formula & space group & case & functional & remark & result \\
\hline
MoRu2Ni2 & I4mm & - & SevenNet-0 (machine-learned potential) & - & volume 13 Å³/atom \\
monoclinic HfNb2C2 & C2/m & Na_Hf, sublattice concentration 1/7 & vdW-DF3-opt2 & - & density of states within about 0.4 eV of the Fermi level 0.430 states/eV per atom \\
rhombohedral V4Cr (10-11) surface & R-3m & thickness t = 13.8 Å & LDA & - & work function 4.0 eV \\
cubic Fr2LiInCl6 & Fm-3m & neutral Li_i, 30-atom supercell, elemental reference states & r2SCAN & - & defect formation energy -0.3 eV \\
Ni3AgSn2Bi & Cm & (010) surface, 8.3 Å film & PET-OMat-S (machine-learned potential) & - & surface energy 0.8 J/m2 \\
layered lithium niobite & - & Al_Nb, sublattice concentration 1/8 & HSE06 & - & theoretical widest gap near the Fermi level 0.550 eV; theoretical gap between filled and empty levels 0.131 eV \\
Sc2HfIr3 & P4/mmm & (101) surface, 11.9 Å film & r2SCAN & - & mean distance to the nearest neighbour 2.693 Å; distance between the film's outermost nuclei 10.92 Å; shortest distance between two atoms 2.567 Å \\
trigonal BaCu2Se2 (11-20) surface & P-3m1 & thickness t = 10.4 Å & r2SCAN & - & surface energy 0.3 J/m2 \\
AuTlBr4 & C2/m & - & r2SCAN+rVV10 & - & mean electron mass 0.64 m_e \\
orthorhombic PbBrI (010) surface & Pnma & thickness t = 11.2 Å & r2SCAN+rVV10 & - & ionization energy 6.8 eV \\
Pd4Au5 & - & (100)-oriented slab, approx. thickness: 8 Å, orientation: {110} (parent cubic basis), substitution: Cu for outermost Au & HSE12s+SOC & - & work function 4.7 eV \\
trigonal YScSb2 & P-3m1 & neutral V_Sc, cell size N_atoms = 36 & r2SCAN & - & mean outward shift of the defect site's first shell of neighbours 0.047 Å; largest shift of a host atom 0.113 Å \\
tetragonal Zr5AlPb2 & I4/mcm & - & MACE-MPA-0 (machine-learned potential) & - & volume 23 Å³/atom \\
Ag3Sn & - & (0001)-oriented slab, ~7 Å thick & r2SCAN+rVV10 & - & work function 4.6 eV \\
rhombohedral Mg3Hf2 & R-3m & - & HSE06 & - & density of states within about 0.2 eV of the Fermi level 0.372 states/eV per atom \\
orthorhombic La2Ir3CuP4 & C222 & Mn_Ir (4-fold site), sublattice concentration 1/9 & HSE06 & doubtful: it includes the strain energy of another functional's geometry & substitution energy 0.0 eV \\
monoclinic Co2Hf3Si4 & C2/m & neutral Co_Si (3-fold site), cell size N_atoms = 27 & r2SCAN & - & mean outward shift of the defect site's first shell of neighbours 0.005 Å; largest shift of a host atom 0.082 Å \\
monoclinic W6Ag (110) surface & C2/m & thickness t = 8.1 Å & HSE06 & doubtful: it includes the strain energy of another functional's geometry & surface energy 3.6 J/m2 \\
tetragonal SrAu2Sn2 (100) surface & P4/nmm & thickness t = 9.3 Å & rMS-RPBEl & doubtful & density of states within about 0.2 eV of the Fermi level 0.514 states/eV per atom \\
monoclinic Au6Cu2Ga & C2/m & neutral Au_Cu, 36-atom supercell, elemental reference states & PET-MAD-S 1.6 (machine-learned potential) & - & defect formation energy 0.2 eV \\
monoclinic vanadyl trifluoride & P2_1/c & 2D form, thickness 1 layer & rVV10 & - & electron affinity 6.6 eV \\
rhombohedral Sr3Zn3SiGe2 & R32 & - & HSE06 & - & bulk modulus 49 GPa \\
trigonal Zr6CoSe2 & P31m & - & mBEEF & - & density of states within about 0.4 eV of the Fermi level 0.664 states/eV per atom \\
trigonal Hf6InGaN & P3m1 & - & rev-vdW-DF2 & - & density of states within about 0.4 eV of the Fermi level 0.838 states/eV per atom \\
Ca2Pd6As3 & P-62m & - & SevenNet-0 (machine-learned potential) & - & bulk modulus 84 GPa \\
orthorhombic La2WN4 (001) surface & Fddd & thickness t = 16.4 Å & r2SCAN & - & electron affinity 3.5 eV \\
A15 Ti3Ir & Pm-3n & - & vdW-DF3-opt2 & doubtful: it includes the strain energy of another functional's geometry & energy of formation -0.6 eV/atom \\
Mn4Fe2Pd2CoNi3 & I4mm & - & r2SCAN & - & volume 13 Å³/atom \\
HgGaSbTe & R3m & - & PBEsol & - & elastic constant C44 19.21 GPa; Poisson's ratio (Hill average) 0.302; longitudinal speed of sound in a polycrystal 3.273 km/s; transverse speed of sound in a polycrystal 1.744 km/s; elastic Debye temperature 184.0 K \\
tetragonal YPd5Ga & P4/mmm & neutral Ga_i, cell size N_atoms = 28 & optPBE-vdW & - & density of states within about 0.4 eV of the Fermi level 0.238 states/eV per atom \\
tetragonal K2NaMnCl6 & I4/m & Ba_K, sublattice concentration 1/6 & r2SCAN+rVV10 & - & net spin moment of the cell 13 μB; largest spin moment on one atom 4.130 μB \\
tetragonal VCo3Ga2 (110) surface & P4/mmm & thickness t = 7.6 Å & HSE12s & - & work function 4.6 eV \\